1. Ni9Cu2Ag in C2/m: DFT-PBEsol (remark: doubtful: it relaxed to a cell whose proportions differ from the given one's by over 8%) alloy formation enthalpy from the R-3m parent compounds Ni3Cu and Ni3Ag 3.857 meV per atom, Hill-averaged Poisson ratio 0.322, speed of sound (longitudinal, polycrystalline) 5.732 km s⁻¹, polycrystalline shear wave velocity 2.936 km s⁻¹, θ_D^el 439.6 K